{"formula": "intermetallic MgMn4Rh5", "sg": "#123", "xc": "DFT-r2SCAN", "volume [Å³ per atom]": 14.0}
{"formula": "Co2ZnB", "sg": "C2/m", "xc": "DFT-r2SCAN", "largest spin moment within a sphere [μB]": 1.28}
{"formula": "WMo2MnB4", "sg": "Amm2", "xc": "r2SCAN + SOC", "magnetic anisotropy constant [MJ/m³]": 0.44, "magnetic anisotropy energy [meV per magnetic atom]": 0.22, "magnetic anisotropy field [T]": 3.2, "magnetic hardness parameter": 2.17, "bound on the energy product [kJ/m³]": 23, "spin magnetisation [T]": 0.34}
{"formula": "NdN", "sg": "Fm-3m", "xc": "DFT-r2SCAN", "electrons per atom (filled shells, Nd 5d)": 1.5, "band centre from the valence band top (filled shells, Nd 5d) [eV]": -1.73, "electrons per atom (filled shells, N 2p)": 4.1, "band centre from the valence band top (filled shells, N 2p) [eV]": -1.50}
{"formula": "cesium molybdenum fluoride (Cs3MoF6)", "sg": "#225", "xc": "r2SCAN+U shifted to the HSE06 gap", "onset of direct absorption at 10 per μm [eV]": 8.25, "direct absorption at 589 nm [per μm]": 0.00, "efficiency of an ideal solar cell 0.5 μm thick by direct absorption [%]": 0.0}
{"formula": "Ba2Eu2Sb2O", "sg": "#139", "case": "Eu-151 Mossbauer data", "xc": "r2SCAN+rVV10", "isomer shift against EuF3 (Eu) [mm/s]": -9.2, "quadrupole coupling (Eu) [mm/s]": -24.25, "field gradient Vzz (Eu) [×10²¹ V/m²]": -19.3, "field gradient's asymmetry (Eu)": 0.06}
{"formula": "intermetallic Ba2SrBi2", "sg": "#72", "xc": "r2SCAN+rVV10", "volume [Å³ per atom]": 46.0}
{"formula": "lutetium copper sulfide (LuCu3S3)", "sg": "#148", "xc": "r2SCAN shifted to the HSE06 gap", "calculated onset above band gap [eV]": 0.19, "onset of direct absorption at 10 per μm [eV]": 3.17, "direct absorption at 589 nm [per μm]": 0.00, "efficiency of an ideal solar cell 0.5 μm thick by direct absorption [%]": 9.7}
{"formula": "Cs2PaUS6", "sg": "Fm-3m", "xc": "r2SCAN+rVV10", "net magnetic moment [μB per atom]": 0.00}
{"formula": "neptunium bromide (NpBr3)", "sg": "#176", "xc": "r2SCAN+U", "nearest neighbours (Np–Br) [Å]": 3.06}
{"formula": "C7H6Cl2N4", "sg": "#14", "xc": "r2SCAN+rVV10", "energy above hull [meV/atom]": 360, "cohesive energy [eV/atom]": 4.72, "density [g/cm³]": 1.66}
{"formula": "barium silver sulfide (BaAg2S2)", "sg": "#164", "xc": "DFT-r2SCAN", "field gradient Vzz (Ag) [×10²¹ V/m²]": 0.82, "field gradient's asymmetry (Ag)": 0.00, "field gradient Vzz (Ba) [×10²¹ V/m²]": -1.80, "field gradient's asymmetry (Ba)": 0.00, "quadrupole coupling size (Ba) [MHz]": 10.3, "highest NQR line (Ba) [MHz]": 5.14}